1. Ni2CoV2Si4 (P3m1), neutral Ni vacancy defect (Va(Ni)) (next to 7 Si and 1 V), 36-atom simulation cell: r2SCAN meta-GGA N(E) within ~0.4 eV of E_F 0.547 states/eV per atom
2. AgCo2S4 (I4_1/amd), P dopant on a S site (P(S)), on 1 of 16 sublattice sites: r2SCAN meta-GGA N(E) within ~0.4 eV of E_F 0.462 states/eV per atom